First-principles data

Crystal & Symmetry & Case & Functional & Result \\
\hline
tetragonal NiPt₂Pd & P4/mmm, no. 123 & - & PBEsol+DMFT & computed band-gap energy 0.0 eV \\
rhombohedral Sc₂MgO₄ & R3m, no. 160 & - & r²SCAN+D3(BJ)-ATM & ΔE_f -3.5 eV/atom \\
tetragonal Hf₈Fe₃Ni & P422, no. 89 & - & HSEsol & density of electronic states g(E) within roughly 0.4 eV on either side of the Fermi level 0.576 states/eV per atom \\
trigonal Sn₃GeS₂Se₆ & P3m1, no. 156 & [11̄00] axis strained uniaxially by +1.2% & HSE06+D3(BJ) & computed lowest direct band-gap energy E_dir 1.098 eV \\